Computed values

We ran r2SCAN+SOC on NbAu (space group Pmma) and found that its density of states within about 0.2 eV of the Fermi energy is 0.699 states/eV per atom.
We ran r²SCAN on GeSi3 (space group P3m1) (-2.4% biaxial strain in the (0001) plane) and found that its E_strain is 18.08 meV/atom and its mean in-plane normal stress in the tension-positive convention is -6.008 GPa.
When Co3Al2Ga (space group P-3m1) is calculated with HSE06 (remark: doubtful: it includes the strain energy of another functional's geometry), the ΔEf is -0.35 eV per atom.
When B33 NiTi ((001) in-plane biaxial strain of -1.5%, no out-of-plane cell relaxation) is calculated with TM, the density of states within about 0.2 eV of the Fermi energy is 0.639 states/eV per atom and the average electron speed at the Fermi level is 2.184 10⁵ m/s.
When Ba3OS2 (space group P-3m1) is calculated with OFR2, the average volume per atom is 27.6 A^3/atom.
When Li2BaCaSb2 (space group P-3m1) is calculated with optB88-vdW, the stiffness matrix element C13 is 18.40 GPa, the stiffness matrix element C33 is 60.26 GPa, the stiffness matrix element C44 is 30.03 GPa, the νH is 0.182, the longitudinal sound speed in the polycrystalline material is 4.181 km/s and the speed of sound (shear waves, polycrystal) is 2.605 km/s.
When BaSn2Ge2 (space group I4/mmm) is calculated with PBEsol, the density of states within about 0.2 eV of the Fermi energy is 0.368 states/eV per atom, the direction-averaged ωp is 4.872 eV, the intraband plasma energy for polarisation parallel to the basal plane is 5.268 eV, the Drude plasma energy ħω_p along the c axis is 3.963 eV, the ⟨ρλ⟩ (orientational average) is 17.56 10⁻¹⁶ Ω m² and the resistivity–mean free path product in the basal plane is 15.54 10⁻¹⁶ Ω m².
We ran HISS on NiGa (space group Cmcm) (remark: without LO-TO splitting) and found that its ω_max(Γ) is 266 1/cm.
We ran vdW-DF3-opt2 on Nb2S5 (space group C2/c) and found that its directionally averaged hole effective mass (harmonic mean) is 0.532 m₀.
We ran PBEsol on body-centered cubic Na and found that its dimensionless electron–phonon coupling λel-ph is 0.198 and its electronic mean free path at room temperature is 37.46 nm. In experiments on Na (Im-3m), the electron–phonon coupling constant is 0.16 (recommended thermodynamic lambda).
We ran HSE06 on La2Ti2GeO9 (space group C2/m) and found that its computed energy band gap is 4.35 eV.
We ran r²SCAN on Ti6HfNb2In3 (space group Cmmm) ((001) in-plane biaxial strain of -1.2%) and found that its density of states within about 0.4 eV of the Fermi energy is 1.065 states/eV per atom, its E_strain is 2.271 meV/atom and its mean in-plane normal stress in the tension-positive convention is -1.752 GPa.